When lithium stannate in #12 is calculated with HSE06 hybrid DFT, the E_f is -1.91 eV atom⁻¹.
We ran r2SCAN meta-GGA on YBO2Se in Cmc21 and found that its lattice thermal conductivity anisotropy ratio κ_max/κ_min at 300 K (BTE, r2SCAN) is 4.38, its lattice contribution to the thermal conductivity along the least conducting axis at 300 K, calculated by solving the BTE with the r²SCAN functional is 1.47 W/m-K, its average frequency-normalised phonon broadening at 300 K at the r2SCAN level is 6.2 %, its phonon thermal conductivity κph in the direction where it is highest, from the Boltzmann equation with r2SCAN at 300 K is 6.42 W/m-K, its phonon mean free path at 50% cumulative lattice thermal conductivity at 300 K (BTE, r2SCAN) is 13.5 nm and its directionally averaged lattice thermal conductivity κl at 300 K for a monoisotopic composition (Peierls–Boltzmann equation, r2SCAN) is 3.75 W/m-K.